PET-OMAD-S (machine-learned potential) predicts that tetragonal BiPb2Au2Sb [No. 115] has an ω_max(Γ) of the simulation cell of 113.3 cm-1 and a ΔE_mix vs. F-43m AuPbSb and F-43m AuPbBi of -3.018 meV/atom.
rVV10 gives Sb2Se [P4/nmm] a mean atomic volume of 29.5 Å3/atom.
SevenNet-l3i5+D3(BJ) (machine-learned potential) gives monoclinic PtCaAs2O8 [No. 12] a mean atomic volume of 13.2 Å3/atom.
PET-MAD-S 1.6 (machine-learned potential) predicts that trigonal Sr2RaSe3 [No. 164] (biaxially strained by +1% in the (11-20) plane) has a mean atomic volume of 34.2 Å3/atom.
r²SCAN predicts that orthorhombic TiGe [No. 63] (with the lattice vectors of ZrGe) has an average distance from each atom to its closest neighbor of 2.737 Å and an average of the 7 shortest interatomic distances from the Ti site of 2.817 Å.
PET-OMat-S (machine-learned potential) predicts that tetragonal Ga2CuLiS4 [No. 121] has an ω_max(Γ) of the simulation cell of 409.2 cm-1.
r²SCAN predicts that YGa4ScN6 [P3m1] has a static εr of 12.0.
HSE predicts that monoclinic GaBiO3 [No. 8] ((001)-plane biaxial strain: +2%, cell clamped out of plane) has an average distance from each atom to its closest neighbor of 1.955 Å, a minimum distance from Ga to its nearest neighbors of 1.828 Å and a longest center-to-vertex distance in the Ga coordination polyhedron of 2.032 Å.
GGA-PBEsol predicts that tetragonal Ga2CuAsS2 [No. 119] (+1% [100] uniaxial strain) has a mean atomic volume of 19.8 Å3/atom.
GGA-PBEsol predicts that Cd2PbS2Te [P3m1] has an orientationally averaged effective hole mass (harmonic average) of 0.292 mₑ.
DFT-LDA predicts that tetragonal TiYGe [No. 129] has a theoretical energy gap of 0.00 eV.
r²SCAN predicts that Mn2PtB2 [Cmmm] has a DOS near EF (about ±0.2 eV) of 0.416 states/eV per atom, a near-EF spin polarization of -5.78 % and a largest single-site spin moment (m_max) of 3.333 μ_B.
GGA-PBEsol gives tetragonal PdNiO2 [No. 98] a bulk modulus K of 195 GPa.
r²SCAN gives HfTiO4 [I-4m2] a ρ_calc of 6.325 g cm⁻³, an average distance from each atom to its closest neighbor of 1.982 Å, a lattice constant a of 3.889 Å and an average of the 6 shortest interatomic distances from the Hf site of 2.063 Å. Experimentally, HfTiO4 (Pbcn) has a density of 7.21 g/cm³.
HSE12 gives orthorhombic Ga2CaS2Se2 [No. 66] a mean atomic volume of 23.9 Å3/atom.
AM05 predicts that Heusler Ga2RhLi has a DOS near EF (about ±0.2 eV) of 0.368 states/eV per atom and a mean magnitude of the group velocity on the Fermi surface of 8.446 10⁵ m/s.
GGA-PBEsol gives trigonal Sc2BAlN4 [No. 156] a lowest Γ-point phonon frequency excluding acoustic modes (imaginary reported as negative) of -171.0 cm-1, a direction-averaged optical dielectric constant of 6.341, a static refractive index n(0) averaged over directions of 2.518 and a ne − no of -0.160.
r²SCAN gives orthorhombic Mg2SrO3 [No. 71] (with the lattice vectors of BaMg2O3) a theoretical energy gap of 3.68 eV.
r²SCAN gives tetragonal Cd2Ba2As2O [No. 139] an E_form of -1.15 eV/atom.
HSE predicts that Sc2BiAs [R-3m] (remark: doubtful: it includes the strain energy of another functional's geometry) has an E_form of -1.21 eV/atom.
PET-OMat-S (machine-learned potential) gives orthorhombic NbTaAsSb [No. 44] a mean atomic volume of 19.7 Å3/atom.
GGA-PBEsol gives triclinic Cu2SrSiS3Se [No. 1] (biaxially strained by +1.6% in the (001) plane) (remark: without LO-TO splitting) a highest-frequency Γ mode without LO–TO splitting of 490 cm-1.
DFT-LDA predicts that orthorhombic PtSrGe3 [No. 42] has a DOS near EF (about ±0.4 eV) of 0.310 states/eV per atom.
PET-OMAD-S (machine-learned potential) gives rhombohedral GaCdAsS [No. 160] (remark: without LO-TO splitting) a highest-frequency Γ mode without LO–TO splitting of 308 cm-1.
HSE predicts that white tin (tin) (+1% [100] uniaxial strain) has a lowest Γ-point phonon frequency excluding acoustic modes (imaginary reported as negative) of 46.32 cm-1.
v2-sregTM predicts that VPd2 [Cmcm] has a DOS near EF (about ±0.2 eV) of 0.660 states/eV per atom, a near-EF spin polarization of 2.24 % and a largest single-site spin moment (m_max) of 0.604 μ_B.
r²SCAN predicts that monoclinic Sn2Ge3Se2Te2S [No. 8] has an E_form of -0.16 eV/atom.
PET-OMat-S (machine-learned potential) gives KAgC2 [P4/mmm] (-2.25% biaxial strain in the (110) plane, other dimensions held) a lowest Γ-point phonon frequency excluding acoustic modes (imaginary reported as negative) of 64.45 cm-1.
HSE gives tetragonal CuHfSc2 [No. 123] (remark: without LO-TO splitting) a highest-frequency Γ mode without LO–TO splitting of 181 cm-1.
DFT-LDA predicts that trigonal Al2GaPN2 [No. 156] has an E_form of -0.94 eV/atom.
GGA-PBEsol gives tetragonal HfZrGe2Sb2 [No. 99] an elastic stiffness coefficient c33 of 223.9 GPa, an elastic stiffness coefficient c44 of 87.25 GPa, a free-carrier plasma energy averaged over all directions of 4.432 eV, a basal-plane Drude plasma energy ħω_p of 5.143 eV, a (ρλ)_avg over directions of 18.17 10⁻¹⁶ Ω m² and a ρ0λ within the basal plane of 13.55 10⁻¹⁶ Ω m².
MS-B86bl predicts that α-diplatinum silicide has a DOS near EF (about ±0.2 eV) of 0.249 states/eV per atom, a mean magnitude of the group velocity on the Fermi surface of 10.44 10⁵ m/s, a free-carrier plasma energy averaged over all directions of 7.226 eV, a basal-plane Drude plasma energy ħω_p of 6.009 eV, an intraband plasma frequency ωp (E ∥ c) of 9.190 eV and a (ρλ)_avg over directions of 10.93 10⁻¹⁶ Ω m².